Computed values

We ran r2SCAN+U on LiMnBO3 (space group P-6) and found that its calculated E_g^dir is 3.21 eV.
We ran HSE06 on triclinic Ca₂Bi₂O₅ (space group P1̄, triclinic) and found that its calculated E_g^dir is 3.94 eV, its calculated band gap with SOC is 3.83 eV, its mass per unit volume is 6.32 g/cm^3 and its energy relative to competing phases is 7 meV per atom. When it is measured, the density is 6.468 g/cm³ (from XRD lattice parameters).
When monoclinic thulium pentaphosphide (space group P2₁/m, monoclinic) is calculated with HSE06 (remark: 4f levels left out), the calculated E_g^dir is 1.29 eV and the calculated band gap with SOC is 0.65 eV.
When monoclinic tetraarsenic tetraselenide (space group P2₁/c, monoclinic) is calculated with HSE06, the calculated E_g^dir is 2.15 eV.